Calculated properties

compound, space group, case, method, remark, result
rutile-type IrO2, -, "Ir-site Cd, 1 out of 8", PBEsol, -, electronic DOS in a window of about ±0.4 eV centered on the Fermi energy 0.523 states/eV per atom
MgSc2Al9, P4/mmm, "Hf substituting for Sc, 1 in 8", HSE06, -, electronic DOS in a window of about ±0.4 eV centered on the Fermi energy 0.327 states/eV per atom
Ba2Ca4Sr3, C2/m, "neutral Ba interstitial, 36-atom simulation cell", PBEsol, -, electronic DOS in a window of about ±0.4 eV centered on the Fermi energy 1.428 states/eV per atom
Pt2Sc3Sn3, P31m, "neutral missing Sc atom, 24-atom simulation cell", r2SCAN, -, electronic DOS in a window of about ±0.4 eV centered on the Fermi energy 0.429 states/eV per atom
AgAu6V, P4/mmm, "neutral Au antisite on the vanadium site, 32-atom simulation cell", PBEsol, -, electronic DOS in a window of about ±0.4 eV centered on the Fermi energy 0.615 states/eV per atom; electron spin polarization in an energy window around EF 14.91 %; net spin magnetization integrated over the cell 3.371 Bohr magnetons; maximum site-projected spin moment 2.467 Bohr magnetons
CaIn12La3, P4/mmm, -, r2SCAN, -, electronic DOS in a window of about ±0.4 eV centered on the Fermi energy 0.481 states/eV per atom
CIn2Y6, Fm-3m, "C-site Si, 1 out of 4", HSE06, -, electronic DOS in a window of about ±0.4 eV centered on the Fermi energy 0.618 states/eV per atom
Y3NiAl3, P-1, "neutral Ni interstitial, 28-atom cell", r2SCAN, -, electronic DOS in a window of about ±0.4 eV centered on the Fermi energy 0.755 states/eV per atom
Au2Pd5V, I4/mmm, "neutral missing vanadium atom, 32-atom simulation cell", r2SCAN+D3(BJ), "doubtful: a missing or small moment may come from starting with too little spin, or none", electronic DOS in a window of about ±0.4 eV centered on the Fermi energy 0.807 states/eV per atom
gamma-Nb5Si3, -, "Nb-site As (8-fold site), 1 out of 20", PBEsol, -, electronic DOS in a window of about ±0.4 eV centered on the Fermi energy 0.706 states/eV per atom
Hg2LaTl, Fm-3m, -, r2SCAN, -, electronic DOS in a window of about ±0.4 eV centered on the Fermi energy 0.433 states/eV per atom
Al7Ga6SiSr2, Immm, two dopants in close proximity, HSE12s, -, electronic DOS in a window of about ±0.4 eV centered on the Fermi energy 0.254 states/eV per atom
Hf5TaRu6, Immm, -, r2SCAN+rVV10, -, electronic DOS in a window of about ±0.4 eV centered on the Fermi energy 0.423 states/eV per atom
Pd2Si, P4/nmm, "neutral Pd antisite on the Si site, 24-atom simulation cell", PBEsol, -, electronic DOS in a window of about ±0.4 eV centered on the Fermi energy 0.400 states/eV per atom
MoReS3Te, Pm, "Mo-site Sb (3-fold site), 1 out of 4", HSEsol, -, electronic DOS in a window of about ±0.4 eV centered on the Fermi energy 0.211 states/eV per atom
Rh4ZnGe2, P4/mmm, "In substituting for Zn, 1 in 4", HSE06, -, electronic DOS in a window of about ±0.4 eV centered on the Fermi energy 0.258 states/eV per atom